{"compound": "hydroxylated α-cristobalite SiO₂(101) (4.9 OH/nm², single silanols)", "system": "etch step (*O)2Si(OH)2 + H2O(g) + NH3(g) → (*O)Si(OH)3 + *OH + NH3(g) (H2O breaking the Si-O back bond, with NH3 as the proton's relay; once the site has reacted with 1 H2O), simulation box with 1.63 nm² in-plane area", "method": "HSE06-D3(BJ)//r2SCAN+rVV10 with a ωB97M-V cluster correction", "remark": "not checked against measurements", "co-adsorption energy of both molecules before reaction (negative if bound) [eV]": -1.29, "reaction energy (from the separated reactants to the separated products) [eV]": -0.10, "reaction energy (from the separated reactants to the adsorbed products, before desorption) [eV]": -0.78}